Calculated properties

Within a mean-field microkinetic model on r2SCAN+rVV10//rev-vdW-DF2 (worse than guessing on published processes), thermal ALD of Ir on Ir(111) from Ir(acac)3, then CH3OH (doses: 10 Pa for 2 s then 100 Pa for 10 s, with 5 s purges, acac: acetylacetonate) (remark: this model missed its lab check; the model has no sink for the precursor's carbon, so any that stays limits growth; no growth of Ir, with solid C favoured; that may be false, as this functional puts deposition too far uphill) is found to have a net areal density of Ir atoms added per cycle at 100 °C of 0.00 atoms/nm², a net areal density of Ir atoms added per cycle at 200 °C of 0.00 atoms/nm², a net areal density of Ir atoms added per cycle at 300 °C of 0.00 atoms/nm² and a net areal density of Ir atoms added per cycle at 400 °C of 0.00 atoms/nm².